Computed values

At the LAK on r2SCAN geometries level, an O atom (bonded to 3 Ga; 2.61 Å from the defect) at interstitial H (charge +1; as a hydroxyl; nearest metals Ga at 2.3 Å, Zn at 2.4 Å, Ga at 2.5 Å, Zn at 2.7 Å and Ga at 2.9 Å) in amorphous InGaZnO_x (In/Ga/Zn molar ratio 1/2/1) (remark: such values missed their lab check; a learned potential made the glass) shows a C_Q(¹⁷O) of 5.55 MHz. At the r2SCAN+rVV10 level, vacancy-compensated Mg-doped Pca2₁ HfO₂, Mg on 3.12% of cation sites and vacancies on 1.56% of O sites (biaxially strained (+2%) (111) film, single Hf₃₁MgO₆₃ SQS, coherent polarization reversal, O-crossing path through Pbcm (cation planes traversed)) (remark: this method missed its lab check; real films switch at far lower fields) shows an intrinsic Ec from the steepest slope of the path (forward) of 18.9 MV/cm and an intrinsic coercive field for backward switching, from the steepest slope of the energy path of 17.6 MV/cm.